{"formula": "low-density amorphous InGaZnO4 (5.24 g/cm³)", "case": "Ga atom (bonded to 4 O at 1.84 to 1.88 Å), non-defective cell, melt-quench realization 8", "xc": "r2SCAN", "remark": "such values missed their lab check; a learned potential made the glass", "quadrupole coupling C_Q of ⁷¹Ga [MHz]": 11.1, "field-gradient asymmetry η": 0.49}